First-principles data

Within r²SCAN+rVV10, C<sub>5</sub>H<sub>8</sub>N<sub>6</sub>OS<sub>2</sub> (No. 2) is found to have an electron DOS effective mass of 6.5 m_e, a N<sub>C</sub> (300 K) of 4.2e+20 cm⁻³, an energy difference between the first and second conduction bands of 0.08 eV, a m<sub>h</sub> of 16 m_e, a m<sub>h</sub>* (DOS) of 11 m_e and a N<sub>v</sub> at 300 K of 9.4e+20 cm⁻³.
Within r²SCAN+U, BiUTiO6 (P-31c) is found to have an electron DOS effective mass of 2.9 m_e, a N<sub>C</sub> (300 K) of 1.2e+20 cm⁻³, an energy of the next same-spin conduction band above the lowest conduction band of 0.02 eV, an energy separation to the opposite-spin conduction band minimum of 0.13 eV, a m<sub>h</sub> of 36 m_e and a m<sub>h</sub>* (DOS) of 19 m_e.
C<sub>2</sub>H<sub>4</sub>N<sub>8</sub>O<sub>6</sub> (No. 2) was studied in r²SCAN+rVV10, where its electron DOS effective mass equals 13 m_e, its N<sub>C</sub> (300 K) equals 1.2e+21 cm⁻³, its energy difference between the first and second conduction bands equals 0.04 eV, its m<sub>h</sub> equals 12 m_e, its m<sub>h</sub>* (DOS) equals 12 m_e and its N<sub>v</sub> at 300 K equals 1.1e+21 cm⁻³.
K<sub>3</sub>Os(SO<sub>2</sub>)(CN)<sub>4</sub>·H<sub>2</sub>O (No. 2) was studied in r²SCAN+rVV10, where its electron DOS effective mass equals 16 m_e, its N<sub>C</sub> (300 K) equals 1.7e+21 cm⁻³, its energy difference between the first and second conduction bands equals 1.28 eV, its m<sub>h</sub>* (DOS) equals 17 m_e, its N<sub>v</sub> at 300 K equals 1.8e+21 cm⁻³ and its ΔE(VB1–VB2) equals 0.25 eV.
TiZrCuO<sub>5</sub> (No. 19) was studied in DFT (r2SCAN), where its electron DOS effective mass equals 7.3 m_e, its N<sub>C</sub> (300 K) equals 5e+20 cm⁻³, its energy of the next same-spin conduction band above the lowest conduction band equals 0.00 eV, its m<sub>h</sub> equals 11 m_e, its m<sub>h</sub>* (DOS) equals 11 m_e and its N<sub>v</sub> at 300 K equals 8.7e+20 cm⁻³.
Within DFT (r2SCAN), MnLiO<sub>4</sub> (No. 63) is found to have an electron DOS effective mass of 1.7 m_e, a N<sub>C</sub> (300 K) of 5.3e+19 cm⁻³, an energy difference between the first and second conduction bands of 0.35 eV, a m<sub>h</sub> of 2.6 m_e, a m<sub>h</sub>* (DOS) of 3.4 m_e and a N<sub>v</sub> at 300 K of 1.6e+20 cm⁻³.
Within r²SCAN+rVV10, CdCON2H4Cl2 (P-1) is found to have an electron DOS effective mass of 0.60 m_e, a N<sub>C</sub> (300 K) of 1.2e+19 cm⁻³, an energy difference between the first and second conduction bands of 0.77 eV, a m<sub>h</sub> of 14 m_e, a m<sub>h</sub>* (DOS) of 15 m_e and a N<sub>v</sub> at 300 K of 1.4e+21 cm⁻³.
Within DFT (r2SCAN), CaRa<sub>2</sub>C<sub>6</sub>O<sub>6</sub>N<sub>6</sub> (No. 148) is found to have an electron DOS effective mass of 9.1 m_e, a N<sub>C</sub> (300 K) of 6.9e+20 cm⁻³, an energy difference between the first and second conduction bands of 0.00 eV, a m<sub>h</sub> of 7.9 m_e, a m<sub>h</sub>* (DOS) of 16 m_e and a N<sub>v</sub> at 300 K of 1.6e+21 cm⁻³.